r2SCAN run on amorphous InGaZnO4, O atom (bonded to 4 Zn; 2.86 Å from the defect) at an O vacancy holding one H (charge -1; as H on metal; the missing O was bonded to 1 In, 1 Ga and 1 Zn; nearest metals Ga at 1.4 Å, In at 1.7 Å, Zn at 2.2 Å, Zn at 3.3 Å and In at 3.5 Å) (remark: such values missed their lab check; a learned potential made the glass; metals trap two of the electrons, and in HSE06 such forms are almost never as stable as charge +1) finished: nuclear quadrupole coupling constant C_Q of ¹⁷O = 2.40 MHz, EFG tensor asymmetry = 0.35